DFT results

formula & system & theory & remark & result \\
\hline
TiW(100) [bcc (100)]/MgSe2(100) stack & - & r2SCAN+rVV10 with HSE06 band edges & this method failed a lab check: a barrier's change between two metals on one substrate & electron barrier 2.06 eV; hole barrier 0.61 eV \\
Pm-3m HoTl(110) on P4/nmm TmOI(001) & - & r2SCAN+rVV10 with HSE06 band edges & this method failed a lab check: a barrier's change between two metals on one substrate; 4f levels left out & electron barrier 0.55 eV; hole barrier 3.46 eV \\
YPd3(100)/NiO(100) stack & - & r2SCAN+rVV10 with HSE06 band edges & this method failed a lab check: a barrier's change between two metals on one substrate & electron barrier 2.31 eV; hole barrier 2.31 eV \\
ZrGe2/GaN(0001) & - & r2SCAN with HSE06 band edges & this method failed its lab check & electron barrier 0.78 eV; hole barrier 2.37 eV \\
NiSi(001)/Si2CN4(100) stack & - & r2SCAN+rVV10 with HSE06 band edges & this method failed a lab check: a barrier's change between two metals on one substrate & electron barrier 3.14 eV; hole barrier 2.63 eV \\
Ir(111)/Sc2O3(110) & - & r2SCAN+rVV10 with HSE06 band edges & - & electron barrier 2.74 eV \\
monolayer MoS2 in contact with TaN(110) & - & r2SCAN+rVV10 with HSE06 band edges & this method failed a lab check: a barrier's change between two contacts, against spectra & electron barrier 0.565 eV; hole barrier 1.513 eV \\
Pm(0001)/ScAl3N4(010) [wurtzite (11-20)] stack & - & r2SCAN+rVV10 with HSE06 band edges & this method failed a lab check: a barrier's change between two metals on one substrate; 4f levels left out & electron barrier 2.06 eV; hole barrier 2.98 eV \\
Mo2B/β-Ga2O3(001) & - & r2SCAN with HSE06 band edges & this method failed its lab check & electron barrier 0.41 eV; hole barrier 3.77 eV \\
Tl(10-11)/LaVO4(010) stack & - & r2SCAN+rVV10 with HSE06 band edges & this method failed a lab check: a barrier's change between two metals on one substrate & electron barrier 0.60 eV; hole barrier 4.52 eV \\
HfRu(110)/ScF3(110) stack & - & r2SCAN+rVV10 with HSE06 band edges & this method failed a lab check: a barrier's change between two metals on one substrate & electron barrier 2.22 eV; hole barrier 6.57 eV \\
Zr2Ga/AlN(0001) & - & r2SCAN with HSE06 band edges & this method failed its lab check & electron barrier 2.48 eV; hole barrier 3.12 eV \\
4H-SiC–a-B0.7Y0.3O1.5 interface & - & r2SCAN with hybrid band edges & a learned potential made the glass; this method failed a lab check: barrier for electrons & electron barrier 1.937 eV \\
CuGa2/In2AsP(110) & - & r2SCAN with HSE06 band edges & this method failed its lab check & electron barrier 0.03 eV; hole barrier 0.72 eV \\
Pb/InGaP2(001) & - & r2SCAN with HSE06 band edges & this method failed a lab check: a barrier's change between two contacts on one III–V crystal; this method failed a lab check: a barrier's change between two nitrides or other such compounds on Si or Ge & electron barrier 1.25 eV; hole barrier 0.48 eV \\
F interstitial at the A-type NiSi2(111)/Si(111) interface & 1.95×10¹⁴ atoms/cm² & HSE06 hybrid DFT & another sort of site lies lower; a nearly equal site gives another shift; this method puts another site lower; a lone dopant may differ; an idealized interface; the same calculation in r2SCAN failed its lab check & electron barrier 0.72 eV; hole barrier 0.43 eV \\